Hf2Zr3C2N3 in I4/mmm
functional: PET-OMat-S (machine-learned potential)
second-order elastic constant C44: 136.4 GPa
Voigt-Reuss-Hill Poisson ratio ν_VRH: 0.229
polycrystalline P-wave velocity: 6.894 km/s
aggregate shear-wave velocity V_S: 4.088 km/s
Debye temperature from elastic constants: 583.8 K

BaPtSi3 in I4mm, (100) facet, d_slab = 4.4 Å
functional: r2SCAN
E_vac − E_F: 3.41 eV

Hf3Zr2CN4 in I4/mmm
functional: optPBE-vdW
remark: doubtful
near-Fermi-level density of states (DOS, window half-width ≈ 0.4 eV): 0.269 states/eV per atom

TaGe2 in Fmmm
functional: LDA
theoretical energy band gap: 0.00 eV
lab value: TaGe2 (C40, P6222): band gap 0 eV (a metal, no gap)

2H-NbS2 in P63/mmc, Ge substituting for S, 6.25% Ge
functional: MS2
near-Fermi-level density of states (DOS, window half-width ≈ 0.4 eV): 0.482 states/eV per atom

Ca2LaN2 in R-3m
functional: PBEsol
near-Fermi-level density of states (DOS, window half-width ≈ 0.2 eV): 0.208 states/eV per atom
shear modulus (VRH average): 17.18 GPa
E_VRH: 46.10 GPa
second-order elastic constant C11: 132.7 GPa
second-order elastic constant C12: 38.65 GPa
second-order elastic constant C13: 13.47 GPa

CdSn2Te3 in I4/mmm, neutral Te-on-Sn antisite, 30-atom cell
functional: rev-vdW-DF2
near-Fermi-level density of states (DOS, window half-width ≈ 0.4 eV): 0.251 states/eV per atom

CrFCl2 in Immm, Se substituting for Cl, 1 in 16
functional: DD-RSH-CAM
theoretical largest energy gap near the Fermi level: 3.453 eV
theoretical occupied-unoccupied gap: 3.453 eV
M_tot per cell: 1 μ_B
max. atomic spin moment m_s: 2.692 μ_B